DFT results

Ta4N5 (No. 87), geometry optimized at the r²SCAN level
functional: DFT-PBEsol
ballistic-limit conductance per cross-sectional area, current crossing the (001) plane: 0.760 ×10¹⁵ S/m²
ballistic-limit conductance per cross-sectional area, current crossing the (100) plane: 0.265 ×10¹⁵ S/m²
ballistic-limit conductance per cross-sectional area, current crossing the (110) plane: 0.276 ×10¹⁵ S/m²
ballistic-limit conductance per cross-sectional area, current crossing the (101) plane: 0.694 ×10¹⁵ S/m²
ballistic-limit conductance per cross-sectional area, current crossing the (111) plane: 0.644 ×10¹⁵ S/m²

hcp Ti (11-25)[1-100] symmetric tilt boundary
functional: r2SCAN + Landauer transport
remark: this method missed its lab check; a lower structure may exist; may depend on the cell's size; its magnetic state is unsure
spin-up resistance-area product: 8.22 fΩ m²
spin-down areal resistance: 7.48 fΩ m²

the reaction SiN(C(CH3)(NCH3))(CH3)* → Me-amd* + Si* on Ru(0001), Me-amd: N,N'-dimethylacetamidinate
functional: harmonic transition-state theory on RPBE//rev-vdW-DF2
log10 of the forward rate constant in s⁻¹ at 200 °C: 12.9
log10 of the forward rate constant in s⁻¹ at 300 °C: 13.1
log10 of the forward rate constant in s⁻¹ at 400 °C: 13.1
log10 of the reverse rate coefficient in s⁻¹ per surface site at 300 °C, for unit coverages of the reacting species: 8.6

diamond-cubic germanium (No. 227), substitutional O impurity (OGe), at the measured lattice, charge -2, Cs symmetry, local vibrational mode: the highest of 2, an asymmetric Ge-O-Ge stretch
functional: RPBE
harmonic wavenumber for a supercell of 64 lattice sites with single-k-point sampling: 558 1/cm

third transition state in the aqueous cleavage of the B-F bond of [B(OH)3-F]⁻ by water (helped by HF), 3 further explicit waters, etchant at 1 mol/L, dissociative path; at this point: B-O forms
functional: B3LYP-D4/C-PCM
B–F_LG distance (LG: leaving group): 4.871 Å
abs(ν_imag): 227 1/cm
B···O distance for the bond being formed: 1.941 Å
angle of the bond being formed to the leaving-group bond: 50 °

SiCl3OC(CH3)(CHC(CH3)(O))* → SiCl2OC(CH3)(CHC(CH3)(O))* + Cl* on the Si-terminated PtSi(011) surface (b < a < c)
functional: rev-vdW-DF2
remark: not checked against measurements; a lower, chelated state may have been missed
reaction energy with each species adsorbed separately: -1.25 eV

added aluminum atom in sp²-hybridized amorphous BN, midgap Fermi level
functional: HSE06 on r2SCAN geometries
remark: not checked against measurements; the glass is a bond-switching model
equilibrium charge state: 1 e

ferroelectric LN (No. 161), interstitial Cu atom (Cu(i))
functional: DFT-r2SCAN
shortest Cu–O bond length, q = +5: 1.87 Å
shortest Cu–O bond length, q = 0: 1.94 Å

CH3N(C)CH2* → CH3N(C)CH* + H* on W(110)
functional: harmonic transition-state theory on rev-vdW-DF2
remark: this method missed its lab check on barriers
log10 of the forward rate constant in s⁻¹ at 200 °C: 9.7
log10 of the forward rate constant in s⁻¹ at 300 °C: 10.3
log10 of the forward rate constant in s⁻¹ at 400 °C: 10.8
log10 of the reverse rate coefficient in s⁻¹ per surface site at 300 °C, for unit coverages of the reacting species: 5.2

aqueous conversion of [Co(C2H8N2)(H2O)4]³⁺ (octahedral, singlet, ligand bound by 2 amine N) to [Co(C2H9N2)(OH)(H2O)4]³⁺ (octahedral, singlet, ligand bound by 1 amine N, protonated at amine N), balanced by liquid water; ligand, in any protonation state: ethylenediamine
functional: r2SCAN-D4/SMD//B3LYP-D4 with no outer waters
remark: not checked against measurements
standard ΔG at 25 °C: 29.9 kJ mol⁻¹

C (Fd-3m), Na on C's site, charge +1, 2 unpaired electrons, no free-carrier scattering, 1e20 defects/cm³
functional: PBEsol (partly with r2SCAN force constants) + T-matrix and Boltzmann transport
remark: the same calculation in r2SCAN missed its lab check on dopants that give free carriers; leaves out scattering by the defect's spin or reorientation; rough, as its spin state depends on the k-points; sensitive to a small gap between the defect's levels
LTC at 300 K with the defect modelled solely by its mass difference ΔM: 1310 W m⁻¹ K⁻¹
lattice thermal conductivity κL at 300 K including only the force-constant perturbation of the defect: 572 W m⁻¹ K⁻¹

amorphous InGaZnO4, O atom (bonded to 2 Ga and 1 Zn; 3.74 Å from the defect) at an O vacancy holding one H (charge +1; as H on metal; the missing O was bonded to 2 Ga and 1 Zn; nearest metals Ga at 1.8 Å, Zn at 1.8 Å, Ga at 2.9 Å, Zn at 3.8 Å and Ga at 3.9 Å)
functional: DFT-r2SCAN
remark: not checked against measurements; a learned potential made the glass; without the cell's charged background, about 0.2 eV higher per unit of positive charge; with the core hole its sign may differ
O 1s XPS binding energy shift (initial-state approximation) referenced to the mean of all O sites in the defect-free film: 0.54 eV
defect-induced initial-state shift in the O 1s binding energy of the same atom: -0.15 eV

pair of neutral Mg and Al atoms in vacuum, lowest-lying state found, taken as positive with the positive pole at Al
functional: scalar-relativistic r2SCAN
dipole moment at a separation of 2.4 Å: -1.38 D
dipole moment at a separation of 2.6 Å: -1.42 D

the gas-phase dissociative electron attachment e⁻ + SeHBr → SeH⁻ + Br
functional: PBE0-D3(BJ)//ωB97X-D3(BJ)
remark: not checked against measurements
0 K thermochemical limit for the reaction: 0.07 eV

interstitial H near the interface of h-BN on monolayer MoS2, 3.6 Å into the h-BN from interface 2, bonded to 1 N at charge +1, bonded to 2 B at charge -1, Fermi level at the VBM of monolayer MoS2, against H2 molecules
functional: HISS
remark: one site in one model; not converged with the cell's size; not checked against measurements
formation energy, charge state 0: 2.87 eV
formation energy, charge state -1: 4.99 eV

amorphous SiO2 with a surface OH density of 4.1 nm⁻², band of the bend of OH bonded to Si (mixed with the Si-O stretch of OH bonded to Si; motion of the slab's own bonds; the 2nd highest in wavenumber of 4 such; one mode per cell) at the reacting site before the step O-H* + SiMe3(NMe2) → O-SiMe2(NMe2)* + CH4, cell area 1.5 nm²
functional: DFT-PBEsol
remark: not checked against measurements; one small patch, and a learned potential made the glass; rough, from few k-points
absolute IR intensity A per cell (E ∥ surface, both directions summed): 41 km/mol

the aqueous cleavage of the Si-N bond of Si(NH2)2F-NHSiH3 (a cluster model of silicon nitride) by HF, 4 further explicit waters, etchant at 1 mol/L, associative path
functional: r2SCAN-D4/SMD//B3LYP-D4
remark: this method missed its lab check; the change with temperature is unreliable; probably overstates the barrier, as another protonated group would leave first; ωB97M-V's Si-N barriers are far below those from measured etch rates
lg(k/s⁻¹) per bond from Eyring theory at 80 °C and c(etchant) = 1 mol/L: 4.8

pristine Mo(110), Mo(CO)6 adsorbed on a full inhibitor layer of pivalic acid (bound by tBuCOOH → C5H9O* + O* + ½ H2; 2.6 per nm²), 1.54 nm² supercell
functional: optB88-vdW//r2SCAN+rVV10
remark: not checked against measurements
adsorption energy for molecular (undissociated) adsorption, negative if favourable: -0.54 eV

rutile cell of 8 TiO2 formula units in which 1 In and 1 V occupy Ti sites, relaxed to zero stress, lowest-energy configuration sampled, SG P1
functional: HSE06 on r2SCAN+rVV10 geometries
remark: not checked against measurements
computed band gap: 3.15 eV

reaction SiFCl2I(g) + e⁻ → SiCl2I⁺(g) + F(g) + 2e⁻
functional: PBE0-D3(BJ)//ωB97X-D3(BJ)
remark: not checked against measurements
0 K thermochemical limit for the reaction: 13.86 eV

uncovered (110) surface of TiO2 in the rutile structure, reaction Ti(tfac)* + Htfac(g) → Ti(tfac)2* + H* (on O) (tfac = trifluoroacetylacetonate) at a top Ti atom (originally bonded to 5 O), 1.15 nm² surface cell
functional: rev-vdW-DF2//r2SCAN+rVV10
remark: not checked against measurements; a state may be metastable; sensitive to the slab's thickness
ligand uptake energy (negative = exothermic): -0.35 eV

the gas-phase dissociative ionization e⁻ + SnH3(NEt2) → SnH2(NEt2)⁺ + H + 2 e⁻
functional: B2GP-PLYP-D3(BJ)//ωB97X-D3(BJ)
remark: not checked against measurements
0 K thermochemical limit for the reaction: 9.32 eV

gaseous Al(NMe3)⁺, singlet, cation of: (trimethylamine)aluminium
functional: ωB97X-D3(BJ)
ZPE correction: 3.354 eV

solid Zn2(C7H16NO)2(Et)2 (C7H16NO has SMILES CN(C)CCC(C)(C)[O-]), molecular crystal, space group P21/c, Z = 2 in the primitive cell
functional: r2SCAN+rVV10//rev-vdW-DF2
remark: the same calculation in rev-vdW-DF2 missed its lab check on differences between like compounds; melting and decomposition are ignored
vapour pressure at 25 °C expressed as log₁₀(p/Pa): -4.6
vapour pressure at 100 °C expressed as log₁₀(p/Pa): 0.0
vapour pressure at 150 °C expressed as log₁₀(p/Pa): 2.1
vapour pressure at 200 °C expressed as log₁₀(p/Pa): 3.8
T_sub at a vapor pressure of 1 Torr: 424 K

HF adsorbed on bare GaAs(110), coverage 0.74 per nm², intact
functional: r2SCAN+rVV10
d_min(F_ads-Ga_surf): 2.32 Å
largest adsorption-induced change in F-H bond length: 0.040 Å

initially bare Si0.5Ge0.5(100), with buckled dimers (p(2×2)), after adsorbing 6.5 F per nm², 1.23 nm² surface cell
functional: RPBE//r2SCAN+rVV10
remark: a rebuilt layer, which a real surface needn't reach; one random arrangement of the alloy; r2SCAN+rVV10 missed its lab check on level shifts
change in vacuum level on surface modification, aligned to the potential in the slab interior: 0.84 eV

zinc-blende ZnSe, Sb on the Se site (SbSe)
functional: DFT-HSE06
remark: not checked against measurements
zero-phonon line for electron capture in charge state 0: 1.44 eV
relaxation energy E_rel (electron capture, initial charge 0): 0.40 eV
average phonon energy for electron capture in charge state 0: 24 meV
lower bound on the Huang–Rhys factor S for electron capture in charge state 0: 16.7
classical electron capture barrier for charge state 0: 0.66 eV
PL band maximum ħω_max for radiative capture of a CBM electron in charge state 0: 1.03 eV

D022 Al3Ti (I4/mmm), r2SCAN structure
functional: HSE06 + Boltzmann transport with a constant relaxation time
remark: the same calculation in r2SCAN missed its lab check on Hall coefficients for a constant mean free path; a component's sign depends on the scattering that is assumed
normal Hall coefficient at 295 K (low field along a, negative for n-type conduction): -0.402 ×10⁻¹⁰ m³/C
low-field ordinary Hall coefficient RH at 295 K for B ∥ c: 1.63 ×10⁻¹⁰ m³/C
ordinary RH at 295 K (low-field limit, directional average, negative if electron-like): 0.276 ×10⁻¹⁰ m³/C

GaEt3 adsorbed on hydroxylated monoclinic ZrO2(-111), with 4.5 bridging OH per nm², undissociated, 0.75 molecules/nm²
functional: RPBE-D3//r2SCAN+rVV10
remark: not checked against measurements; a bond of the surface opens
adsorbate binding energy Eb (more negative = stronger binding): -1.31 eV

vacuum-separated Hf0.5Zr0.5O2 (101) slab containing 12 cation planes and constructed from the nonpolar orthorhombic structure (space group Pbcn), indices defined for lattice constants 4.9, 5.7, 5.2 Å, hafnium and zirconium occupying alternate planes, nothing adsorbed
functional: r2SCAN+rVV10
remark: not checked against measurements
effective CN in cation plane 7, counted from the surface of higher vacuum energy: 5.8
effective CN in cation plane 8, counted from the surface of higher vacuum energy: 5.8
effective CN in cation plane 9, counted from the surface of higher vacuum energy: 5.8
effective CN in cation plane 10, counted from the surface of higher vacuum energy: 5.7
effective CN in cation plane 11, counted from the surface of higher vacuum energy: 5.4
effective CN in cation plane 12, counted from the surface of higher vacuum energy: 5.1

amorphous Si3N4 with 4.3 NH2 and 4.3 NH per nm², carrying the product of N-H* + MoCl5 → N-MoCl4* + HCl, reaction MoCl4* + H2 → MoHCl3* + HCl, 1.16 nm² cell, gas at 10 Pa
functional: transition-state theory on r2SCAN+rVV10
remark: not checked against measurements; its edge-sharing tetrahedra may be unusually reactive; one patch of a glass that a learned potential made; the adsorbed by-product has given its proton to another atom; the precursor's own reaction is doubtful; the slab has a lower form
lg(r_net / s⁻¹) per site, competing pathways excluded, T = 150 °C: -9.7
lg(r_net / s⁻¹) per site, competing pathways excluded, T = 250 °C: -7.5
lg(r_net / s⁻¹) per site, competing pathways excluded, T = 350 °C: -6.0
lg(r_net / s⁻¹) per site, competing pathways excluded, T = 450 °C: -4.9

Si(111) with one H bonded to every outermost Si atom, etch step (*Si)SiF3 + F(g) → *Si• + SiF4(g) (F• breaking the last Si-Si back bond; once the site has reacted with 2 HF), 1.15 nm² surface cell
functional: rev-vdW-DF2//r2SCAN+rVV10
remark: r2SCAN+rVV10 missed its lab check on barriers; its electronic state is in doubt; no saddle was found; semilocal DFT tends to lower or remove radicals' barriers
overall energy barrier, desorption included (largest energy rise from any state to any later state): 0.25 eV